Calculated properties

crystal & space group & method & theoretical band gap [eV] & measured \\
\hline
SrAg4CaO4 & #5 & r2SCAN+rVV10 & 1.63 & - \\
rock-salt lead(II) selenide & - & r²SCAN & 0.65 & band gap = 0.27 eV (cubic, 300 K) \\